First-principles data

According to r2SCAN ΔSCF on r2SCAN+rVV10 geometries, an N atom (bonded to 2 C and Ta; one of 2 alike) of intact adsorbed Ta(NMe2)5 on bare Rh(111) (coverage 1.01 per nm²) (remark: not checked against measurements; at best metastable, as a reacted form is lower) has an initial-state part of the N 1s shift (relative to N bonded to 2 C and Ta in gaseous Ta(NMe2)5, 1.44, 1.45 and 2.03 Å from its heavy neighbours, after adding the adsorbate-free surface's work function) of 1.97 eV.
At the r2SCAN ΔSCF on r2SCAN+rVV10 geometries level, an N atom (bonded to 2 C and Ta; one of 3 alike) of intact adsorbed Ta(NMe2)5 on clean Si(100)-p(2×2) with buckled dimers (θ = 0.85 nm⁻²) (remark: not checked against measurements; partly dissociated, with a bond stretched by over 18%; at best metastable, as a reacted form is lower) shows an initial-state part of the N 1s shift (relative to N bonded to 2 C and Ta in gaseous Ta(NMe2)5, 1.45, 1.45 and 2.04 Å from its heavy neighbours) of 3.60 eV.
At the r2SCAN ΔSCF on r2SCAN+rVV10 geometries level, an N atom (bonded to 2 C and Si, and to Ti of the surface) of intact adsorbed trimethyl(pyrrolidino)silane on bare, unpassivated (100) TiN (θ = 0.86 nm⁻²) (remark: not checked against measurements) shows an initial-state part of the N 1s shift (relative to N bonded to 2 C and Si in gaseous SiMe3(NC4H8), after adding the adsorbate-free surface's work function) of 1.55 eV.
According to r2SCAN ΔSCF on r2SCAN+rVV10 geometries, an N atom (in C8H24N4Ta; bonded to 2 C and Ta) of the adsorbed product of the step Ta(NMe2)5 → Ta(NMe2)4* + NMe2* on bare Ru(0001) surface (θ = 0.99 nm⁻²) (remark: not checked against measurements; the product may have lower forms) has an initial-state part of the N 1s shift (relative to N bonded to 2 C and Ta in gaseous Ta(NMe2)5, the mean over its unlike such atoms, after adding the adsorbate-free surface's work function) of 2.06 eV.
At the r2SCAN ΔSCF on r2SCAN+rVV10 geometries level, a surface N atom (bonded to 2 H, and to F of the adsorbate; donating an H bond to F, donating an H bond to N; 1.6 Å above the adsorbate-free surface's top heavy atom) beside reacted F2 (split into FH2N (with NH2 from the slab, with no bond to the surface) and F (on Si)) on β-Si₃N₄(0001) surface with 6.0 NH₂ and 6.0 NH groups per nm² (θ = 0.67 nm⁻²) (remark: its lab check passed, but had no case like this; other products may be lower) shows an initial-state contribution to the N 1s core-level shift relative to the substrate peak of 3.25 eV.
At the r2SCAN ΔSCF level, the S_N-Nᵢ complex in wurtzite AlN in P6₃mc (charge 0, atom: N with 1 S at 1.67 Å and 3 Al at 1.80 to 2.10 Å, 1.7 Å from the defect) (remark: such values missed their lab check) shows an initial-state contribution to the N 1s core-level shift relative to the perfect crystal of -0.13 eV.
At the r2SCAN ΔSCF on r2SCAN+rVV10 geometries level, an N atom (bonded to 3 C and Al) of intact adsorbed AlH3(NMe3) on bare, unpassivated (110) NiAl (θ = 1.08 nm⁻²) (remark: not checked against measurements) shows an initial-state part of the N 1s shift (relative to N bonded to 3 C and Al in gaseous AlH3(NMe3), after adding the adsorbate-free surface's work function) of 1.49 eV.
According to PBEsol ΔSCF on HSE06 geometries, an N atom (bonded to 3 Si at 1.76 to 1.78 Å; 1.8 Å from the defect's centre; 0.9 Å into the 4H-SiC from the interface) at a Si dangling bond (backed by two C and one N) (charge 0; spin moment 1 μB; 0.7 Å into the 4H-SiC from the interface) in a stack of nitrided SiO₂ film on a 4H-SiC(112̄0) substrate (remark: atoms' shifts narrowly missed their lab check; one small model of the interface) has an initial-state contribution to the N 1s core-level shift relative to the same atom without the defect of 0.06 eV and a final-state contribution to the N 1s core-level shift relative to the same atom without the defect of -0.08 eV.
According to r2SCAN ΔSCF on r2SCAN+rVV10 geometries, an N atom (bonded to N and O) of intact adsorbed N2O on amorphous HfO₂ with a surface OH density of 6.7 nm⁻² (θ = 0.84 nm⁻²) (remark: not checked against measurements; one small patch, and a learned potential made the glass; functionals disagree widely) has an initial-state part of the N 1s shift (relative to N bonded to N and O in gaseous N2O) of 0.29 eV.
At the r2SCAN ΔSCF on r2SCAN+rVV10 geometries level, an N atom (in C8H22MoN4; bonded to 2 C and Mo) of reacted Mo(NMe2)4 (split into C8H22MoN4 (on W) and 2 × H (on W)) on bare W(110) surface (θ = 0.88 nm⁻²) (remark: not checked against measurements; other products may be lower) shows an initial-state part of the N 1s shift (relative to N bonded to 2 C and Mo in gaseous Mo(NMe2)4, after adding the adsorbate-free surface's work function) of 1.20 eV.
According to r2SCAN ΔSCF on r2SCAN+rVV10 geometries, an N atom (in C8H24N4Ta; bonded to 2 C and Ta; N-C 1.45 Å, N-Ta 2.04 Å) of reacted Ta(NMe2)5 (split into C8H24N4Ta (on Al and Ru), C2H5N (on Al and Ru) and H (on Ru)) on bare, unpassivated (110) RuAl (θ = 1.00 nm⁻²) (remark: not checked against measurements; other products may be lower) has an initial-state part of the N 1s shift (relative to N bonded to 2 C and Ta in gaseous Ta(NMe2)5, the mean over its unlike such atoms, after adding the adsorbate-free surface's work function) of 1.78 eV.
At the r2SCAN ΔSCF on r2SCAN+rVV10 geometries level, an N atom (in C6H19N3Si; bonded to 2 C and Si) of reacted SiH(NMe2)3 (rearranged) on Ir(111) slab with a p(2×2) array of O adatoms in threefold fcc positions (¼ monolayer) (θ = 0.98 nm⁻²) (remark: not checked against measurements; other products may be lower) shows an initial-state part of the N 1s shift (relative to N bonded to 2 C and Si in gaseous SiH(NMe2)3, after adding the adsorbate-free surface's work function) of 2.62 eV.
At the r2SCAN ΔSCF level, a C_N center in sinoite (Si₂N₂O) (charge +1, atom: N with 3 Si at 1.72 to 1.76 Å, 2.8 Å from the defect) (remark: such values missed their lab check) shows an initial-state contribution to the N 1s core-level shift relative to the perfect crystal of 1.19 eV.
According to PBEsol ΔSCF on HSE06 geometries, an N atom (bonded to 1 H at 1.02 Å and 3 Si at 1.79 to 1.91 Å; 3.4 Å from the defect's centre; 3.2 Å into the amorphous Si3N4 from the interface at the metal face (0001) of Al0.25Ga0.75N) at an N vacancy (charge 0; spin moment 1 μB; 3.4 Å into the amorphous Si3N4 from the interface at the metal face (0001) of Al0.25Ga0.75N) in a stack of Si₃N₄ on polar Al₀.₂₅Ga₀.₇₅N surfaces (remark: atoms' shifts narrowly missed their lab check; one small model of the interface) has an initial-state contribution to the N 1s core-level shift relative to the same atom without the defect of 2.25 eV and a final-state contribution to the N 1s core-level shift relative to the same atom without the defect of -0.20 eV.
At the r2SCAN ΔSCF on r2SCAN+rVV10 geometries level, an N atom (bonded to 2 C and Si, and to Cu of the surface; one of 2 alike) of intact adsorbed SiMe2(NMe2)2 on bare Cu(111) (coverage 1.14 per nm²) (remark: not checked against measurements) shows an initial-state part of the N 1s shift (relative to N bonded to 2 C and Si in gaseous SiMe2(NMe2)2, after adding the adsorbate-free surface's work function) of 2.83 eV.